First-principles data

F-43m AlAs host with tellurium incorporated at 1.56% of the arsenic lattice positions (3.4×10²⁰ cm⁻³), non-SOC calculation, ordered array of neutral impurities, host at its undoped r2SCAN lattice constants
functional: r2SCAN meta-GGA
remark: not checked against measurements
scattering potential of the dopant for conduction electrons (product of cell volume and r.m.s. matrix element, wave vector change 1.11 Å⁻¹, 0.00 eV from the band edge): 86 eV Å³

cubic Y2O3 (space group Ia-3), Al on Y's site next to Si on Y's site, charge 0, spin 1/2, on the Y site with 6 O at a mean 2.28 Å and the Y site with 6 O at a mean 2.28 Å, about C1 symmetry, nucleus: Al with 5 O at 1.84 to 2.08 Å, part of the defect, 5.55 Å from the atom with the most spin
functional: r2SCAN on HSE06 geometries
remark: this charge is never the stable one; the isotropic part lacks core polarization
²⁷Al Fermi contact coupling A_iso: 3.12 MHz
axial part b of the aluminum-27 hyperfine interaction (A∥ = A_iso + 2b): 0.06 MHz

CMo (space group #187), Os(i) diffusion
functional: PBEsol on r2SCAN geometries
remark: not checked against measurements
Em in the (001) plane: 1.92 eV
upper-bound activation energy for migration in three dimensions: 3.88 eV
transition-state solution energy of Os, highest saddle, vs. elemental bulk Os: 11.43 eV
E_int − E_min, with E_int for the true interstitial and E_min for the lowest-energy form, on a host site: 0.24 eV
diffusion barrier between interstitial sites, excluding paths that rest on a host atom's site: 1.96 eV

CHC(O)CHC(O)O adsorbate on Pt(111)
functional: rev-vdW-DF2
remark: this method missed its lab check
formation energy (gas-phase references: CH4, H2O, H2): 6.43 eV

short-circuited Pt/PbTiO3/Pt heterostructure (tetragonal P4mm film, all layers (001)-oriented), TiO2-terminated, 17 cation planes thick, fcc Pt electrodes lattice-matched to the film, sharp monodomain model, top interface's terminal cations fully replaced by Al, P pointing up, toward the top interface
functional: TASK on r2SCAN+rVV10 geometries
remark: not checked against measurements; carriers spilled into the film in r2SCAN+rVV10, so barriers and fields reflect a pinned band edge, not the interface
Ez in the film (+z along the out-of-plane polarization): -3.4 MV/cm

a single Hf adatom on bare AlN(10-10)
functional: rev-vdW-DF2
remark: the same calculation in r2SCAN+rVV10 missed its lab check on metal adatoms; the adatom is metastable, as it's lower once it enters or rearranges the surface
Ead, free-atom reference (negative for exothermic adsorption): -4.829 eV

an extra Ir atom in organosilicate glass (SiCOH) with one methyl group to three Si, charge +1, Fermi level at mid-gap, mean over cells' lowest sites
functional: r2SCAN+rVV10 on r2SCAN geometries
remark: not checked against measurements; the glass is a bond-switching model
E_sol vs. bulk Ir: 4.56 eV
insertion energy relative to an isolated Ir atom: -3.01 eV

hydroxylated m-ZrO2(-111) (4.5 bridging OH nm⁻²), reaction O-Zr(NEt2)3* + H2O → O-Zr(NEt2)2(OH)* + HNEt2 (co-reactant's ligand exchange; following O-H* + Zr(NEt2)4 → O-Zr(NEt2)3* + HNEt2; the grafted Zr is bonded to two O of the surface), 1.33 nm² surface cell
functional: r2SCAN+rVV10
ΔZPE‡ relative to the adsorbed pre-reaction complex: -0.12 eV
ZPE contribution to the barrier height measured from the separated reactants: 0.00 eV
ΔZPE of adsorption prior to reaction: 0.12 eV